Computed values

[PBE0-D3(BJ)//ωB97X-D3(BJ)] the gas-phase dissociative ionization e⁻ + WCp(CO)2(NO) → W(CO)2(NO)⁺ + Cp + 2 e⁻ (remark: not checked against measurements): thermochemical onset at 0 K = 12.60 eV
[r2SCAN-D4//ωB97X-D3(BJ)] reaction CClBr₂(g) + e⁻ → CBr₂⁺(g) + Cl(g) + 2e⁻ (remark: not checked against measurements): thermochemical onset at 0 K = 11.69 eV
[ωB97M-V//ωB97X-D3(BJ)] gas-phase dissociative electron attachment e⁻ + AsH2(OtBu) → AsH2⁻ + OtBu (remark: not checked against measurements): thermochemical onset at 0 K = 1.58 eV
[r2SCAN-D4//ωB97X-D3(BJ)] dissociative (e,2e) reaction of gas-phase CH₂I₂ leading to neutral CH₂I and the I⁺ ion: thermochemical onset at 0 K = 12.36 eV
[CCSD(T)//ωB97X-D3(BJ)] gas-phase EI fragmentation pathway Mg(O₂CH)₂ + e⁻ → [Mg(O₂CH)]⁺ + O₂CH + 2e⁻ (remark: not checked against measurements): thermochemical onset at 0 K = 12.74 eV
[CCSD(T)//ωB97X-D3(BJ)] Br⁻ production by DEA to gas-phase SF₂Br with SF₂ as the neutral fragment (remark: not checked against measurements): thermochemical onset at 0 K = -2.85 eV
[CCSD(T)//ωB97X-D3(BJ)] gas-phase dissociative electron attachment e⁻ + GeMe2(SiH3) → GeMe2 + SiH3⁻ (remark: not checked against measurements; a structure keeps a stray imaginary mode): thermochemical onset at 0 K = 0.54 eV
[PBE0-D3(BJ)//ωB97X-D3(BJ)] dissociative electron attachment to gas-phase GeF₂(NH₂)₂ forming NH₂⁻ and GeF₂(NH₂) (remark: not checked against measurements): thermochemical onset at 0 K = 3.13 eV
[PBE0-D3(BJ)//ωB97X-D3(BJ)] gas-phase dissociative attachment (e + GeH₂(SiH₃) → SiH₃ + GeH₂⁻) (remark: not checked against measurements): thermochemical onset at 0 K = 1.00 eV
[B2GP-PLYP-D3(BJ)//ωB97X-D3(BJ)] reaction SnF₃(OH)(g) + e⁻ → SnF₂(OH)⁺(g) + F(g) + 2e⁻ (remark: not checked against measurements): thermochemical onset at 0 K = 13.98 eV
[CCSD(T)//ωB97X-D3(BJ)] reaction BrF₂(g) + e⁻ → BrF⁺(g) + F(g) + 2e⁻ (remark: not checked against measurements): thermochemical onset at 0 K = 12.81 eV
[CCSD(T)//ωB97X-D3(BJ)] the gas-phase dissociative ionization e⁻ + MnOBr → MnBr⁺ + O + 2 e⁻ (remark: not checked against measurements): thermochemical onset at 0 K = 11.74 eV
[PBE0-D3(BJ)//ωB97X-D3(BJ)] dissociative (e,2e) reaction of gas-phase SiCl₃(NH₃) leading to neutral SiCl₂(NH₃) and the Cl⁺ ion (remark: not checked against measurements): thermochemical onset at 0 K = 15.38 eV
[PBE0-D3(BJ)//ωB97X-D3(BJ)] gas-phase ion-pair formation e⁻ + Rh(allyl)(CO) → Rh(allyl)⁻ + CO⁺ + e⁻ (remark: not checked against measurements): thermochemical onset at 0 K = 15.82 eV
[PBE0-D3(BJ)//ωB97X-D3(BJ)] the gas-phase dissociative electron attachment e⁻ + TaCl(NH2) → Ta(NH2) + Cl⁻ (remark: not checked against measurements; a ground state's spin is unsure): thermochemical onset at 0 K = 1.48 eV
[r2SCAN-D4//ωB97X-D3(BJ)] dissociative electron attachment to gas-phase SnF₃(NH₂) forming NH₂⁻ and SnF₃ (remark: not checked against measurements): thermochemical onset at 0 K = 2.32 eV
[ωB97M-V//ωB97X-D3(BJ)] gas-phase dissociative ionization e⁻ + GaMe2(NSi2H6) → GaMe(NSi2H6)⁺ + CH3 + 2 e⁻ (remark: not checked against measurements): thermochemical onset at 0 K = 9.49 eV
[ωB97M-V//ωB97X-D3(BJ)] F⁻ production by DEA to gas-phase HfF₂(OH)₂ with HfF(OH)₂ as the neutral fragment (remark: not checked against measurements): thermochemical onset at 0 K = 3.62 eV
[PBE0-D3(BJ)//ωB97X-D3(BJ)] gas-phase dissociative electron attachment e⁻ + AlCpH2 → AlCpH + H⁻ (remark: not checked against measurements): thermochemical onset at 0 K = 2.56 eV
[PBE0-D3(BJ)//ωB97X-D3(BJ)] gas-phase dissociative electron attachment e⁻ + Sn(tBu) → Sn + tBu⁻ (remark: not checked against measurements; an atom's spin-orbit lowering may be too small): thermochemical onset at 0 K = 1.92 eV
[PBE0-D3(BJ)//ωB97X-D3(BJ)] gas-phase ionizing electron–AsO₂H collision yielding O + As(O)H⁺ + 2e with the ion in a rearranged structure (remark: not checked against measurements): thermochemical onset at 0 K = 11.65 eV
[ωB97M-V//ωB97X-D3(BJ)] gas-phase dissociative ionization e⁻ + Rh(MeCp)(cod) → Rh(MeCp) + cod⁺ + 2 e⁻, cod: 1,5-cyclooctadiene (remark: not checked against measurements): thermochemical onset at 0 K = 12.00 eV
[B2GP-PLYP-D3(BJ)//ωB97X-D3(BJ)] the gas-phase ion-pair formation e⁻ + IrMe2 → IrMe⁺ + CH3⁻ + e⁻ (remark: not checked against measurements): thermochemical onset at 0 K = 11.02 eV
[CCSD(T)//ωB97X-D3(BJ)] gas-phase dissociative electron attachment e⁻ + BF3(NCMe) → BF2(NCMe)⁻ + F, NCMe: acetonitrile (remark: not checked against measurements): thermochemical onset at 0 K = 4.92 eV